{"formula": "MgAl3B8", "sg": "Pmmm, No. 47", "case": "+2.4% biaxial strain in the (001) plane", "xc": "PBEsol", "lowest optical phonon at the zone centre (negative if imaginary) [cm⁻¹]": 199.7}
{"formula": "barium hexaboride (BaB6)", "sg": "Pm-3m, No. 221", "xc": "PBEsol", "lowest optical phonon at the zone centre (negative if imaginary) [cm⁻¹]": 187.9}
{"formula": "GaAlAsSb", "sg": "P3m1", "case": "+1.6% uniaxial strain along [0001], other dimensions held", "xc": "LDA", "lowest optical phonon at the zone centre (negative if imaginary) [cm⁻¹]": 53.99}
{"formula": "tetragonal BTO", "xc": "optB88-vdW", "lowest optical phonon at the zone centre (negative if imaginary) [cm⁻¹]": -144.5}
{"formula": "1T-titanium diselenide", "sg": "P-3m1, No. 164", "case": "+1% biaxial strain in the (0001) plane, other dimensions held", "xc": "vdW-DF-cx", "lowest optical phonon at the zone centre (negative if imaginary) [cm⁻¹]": 129.3}
{"formula": "2H-molybdenum ditelluride", "sg": "P63/mmc, No. 194", "case": "+2% biaxial strain in the (0001) plane", "xc": "r²SCAN+rVV10", "lowest optical phonon at the zone centre (negative if imaginary) [cm⁻¹]": 23.13}
{"formula": "PbAlS2F", "sg": "P4/mmm, No. 123", "case": "+2.25% shear strain between [001] and [100]", "xc": "PET-MAD-S 1.6 (machine-learned potential)", "lowest optical phonon at the zone centre (negative if imaginary) [cm⁻¹]": -29.68}
{"formula": "WMoS2Se2", "sg": "P-6m2, No. 187", "xc": "LDA", "lowest optical phonon at the zone centre (negative if imaginary) [cm⁻¹]": 31.62}